DFT results

- Si(100)-(2×1), with one H on each dimer atom, gain peak (mostly the antisymmetric C-H stretch of CH2 bonded to C and Si) in the infrared difference spectrum (after less before, reacting groups only, field normal to the surface, 20 cm-1 line width) of the step Si-H* + Si(nPr)Cl3 → Si-Si(nPr)Cl2* + HCl, 1.2 nm² cell: r²SCAN+rVV10 (remark: not checked against measurements; this method's intensities are noisy on Si and Ge, and weak ones by twofold or more; the product may have lower forms) IR intensity increase ΔI per cell, as one line of the same peak height 1.3 km/mol